| formula | system | method | ZPE correction to the adsorption energy of the unreacted adsorbed state [eV] | ZPE correction to the reaction energy, separated reactants → product [eV] |
|---|---|---|---|---|
| otherwise H-covered 4H-SiC(000-1) | reaction GeH4(g) → GeH3* + H* (dissociative adsorption) at two neighbouring top atoms (bare C and bare C), 0.98 nm² cell | r2SCAN+rVV10 | 0.02 | 0.16 |